Crystal, Case, Functional, Remark, Activation barrier for an adjacent Ni atom to fill the vacancy [eV]
Ni vacancy (V_Ni) in amorphous Ni55W45, site-averaged, PBEsol on r²SCAN geometries, not checked against measurements; a learned potential made the glass; sites were chosen for an easy hop of the host's atom, 0.79